First-principles data

1. reduced-density amorphous InGaZnO4 (ρ = 5.24 g cm⁻³), Zn atom (bonded to 3 O; 3.45 Å from the defect) at interstitial H (charge -1; as H on metal; nearest metals In at 1.9 Å, In at 2.1 Å, Ga at 3.1 Å, Zn at 3.3 Å and Zn at 3.5 Å): LAK on r²SCAN geometries (remark: such values missed their lab check; a learned potential made the glass; usually not the lowest form at this charge) ⁶⁷Zn quadrupole coupling constant (C_Q) 54.2 MHz